First-principles data

With GGA-PBEsol, we obtain for GeSiO4 (I-4) (+1.2% biaxial strain in the (110) plane) a conduction-band effective mass of 0.55 m_0.